r2SCAN+rVV10 run on monoclinic palladium pyrophosphate (C2/c, No. 15), Au substituting for Pd (site 2 of 2), 1 in 8 (remark: doubtful: it includes the strain energy of another functional's geometry) finished: substitution energy = 1.3 eV
HISS+SOC run on cubic RhKCs2Cl6 (Fm-3m, No. 225), (110) facet, 7.4 Å film finished: ionization potential = 7.1 eV
DFT-r2SCAN run on trigonal Ti6N2O (P-31m, No. 162), neutral missing Ti atom, 27-atom cell finished: density of states within about 0.4 eV of the Fermi level = 0.682 states/eV per atom
DFT-PBEsol run on tetragonal V2Ti2GeSi (P4mm, No. 99), Hf substituting for vanadium, 1 in 8 finished: density of states within about 0.4 eV of the Fermi level = 0.629 states/eV per atom
DFT (LDA) run on orthorhombic In5FeSc (Pmmm, No. 47), Cr substituting for Fe, 1 in 4 finished: density of states within about 0.4 eV of the Fermi level = 0.558 states/eV per atom, spin polarisation near the Fermi level = 1.58 %, net spin moment of the cell = 1.667 μB, largest spin moment on one atom = 3.208 μB
vdW-DF-cx run on fergusonite yttrium niobate, Bi substituting for Y, 1 in 4 (remark: doubtful: it includes the strain energy of another functional's geometry) finished: substitution energy = 7.0 eV
EAM (force field) run on orthorhombic Ni4PtPd3Co (Fmm2, No. 42) finished: transverse speed of sound in a polycrystal = 2.143 km/s, elastic Debye temperature = 308.0 K
DFT-r2SCAN run on Mo6BiSe8 (R-3), S substituting for Se (4-fold site), 1 in 16 (remark: doubtful: the cells may differ in a second way, such as a distortion that only some of them made, so their differences needn't come from the stated change) finished: substitution energy = -0.3 eV
DFT-r2SCAN run on Ti3Mo2Ni (P4/mmm), Hf substituting for Mo, 1 in 8 finished: density of states within about 0.4 eV of the Fermi level = 1.054 states/eV per atom
HISS run on AlGa3PSb3, (11-20) surface slab, about 8 Å thick (on the ordered crystal's own axes), with Bi for the outermost Sb finished: electron affinity = 3.5 eV
DFT-PBEsol run on tetragonal uranium diarsenide (P4/nmm, No. 129) finished: lattice constant a = 3.909 Å, lattice constant c = 7.918 Å, density = 10.64 g/cm³, mean distance to the nearest neighbour = 2.803 Å, shortest distance between two atoms = 2.764 Å [experiment: a = 3.962, c = 8.132 Å (Cu2Sb type)]
DFT-PBEsol run on tetragonal Sn2Pd2Y (P4/nmm, No. 129), (100) facet, 6.6 Å film finished: theoretical band gap = 0.0 eV
MACE-MPA-0 (machine-learned potential) run on Ag2SnSe3 (Fdd2), (010) surface, 19.2 Å film finished: surface energy = 0.3 J/m²
vdW-DF3-opt1 run on Ti4Nb3 (P21/m) finished: density of states within about 0.4 eV of the Fermi level = 1.558 states/eV per atom
WC run on Cr3Si-type PtTa3 finished: theoretical band gap = 0.0 eV [experiment: band gap 0 eV (A15, a metal, no gap)]
DFT-r2SCAN run on tetragonal Ta2NbV2C5 (I4/mmm, No. 139), (110) facet, 6.5 Å film finished: theoretical band gap = 0.0 eV